DFT results

Q: What does LAK ΔSCF on r2SCAN geometries give for a Zn atom (neighbours O at 1.83, 1.88 and 1.97 Å; nearest metal Zn at 2.80 Å; 2.24 Å from the defect) at interstitial H (charge +1; as a hydroxyl; nearest metals Zn at 2.2 Å, Ga at 2.4 Å, Zn at 2.6 Å, Zn at 2.7 Å and In at 2.7 Å) in amorphous InGaZnO₄ quenched at 270 K/ps (remark: not checked against measurements; a learned potential made the glass; without the cell's charged background, about 0.2 eV higher per unit of positive charge)?
A: The Zn 2p core-level shift (CLS) from the mean Zn binding energy in the pristine film is 1.10 eV.